PBEsol predicts that NiCo₂Ge₂ (R3m, No. 160) (+0.8% uniaxial strain along [11-20]) has an atomic volume of 12 A^3/atom.